DFT results

Within HSE06 (relaxed in HSE06), an interstitial O2 molecule in amorphous In-Ga-Zn oxide (In:Ga:Zn = 2:1:3) (at a site beside a void where it rests at charge 0 as a triplet O2 molecule, with O bonded to Zn at 2.32 Å, and O bonded to Zn at 2.35 Å) (remark: a learned potential made the glass; not checked against measurements, and a related check on crystals missed; one site in one model; includes a lasting rearrangement of the glass) is found to have a charge-state transition level (0/-2) under the CBM of 0.92 eV and a charge-state transition level (0/-1) under the CBM of 0.92 eV.